| crystal | system | theory | remark | ⁷¹Ga quadrupole coupling constant (C_Q) [MHz] |
|---|---|---|---|---|
| InGaZnO₄ in a low-density amorphous state at 5.53 g/cm³ | Ga atom (bonded to 4 O; 2.90 Å from the defect) at an O vacancy (charge 0; the missing O was bonded to 2 Ga and 2 Zn; nearest metals Ga at 1.2 Å, Zn at 1.8 Å, Zn at 1.9 Å, Ga at 2.6 Å and Ga at 2.9 Å) | HSE06 on r²SCAN geometries | such values missed their lab check; a learned potential made the glass | -21.8 |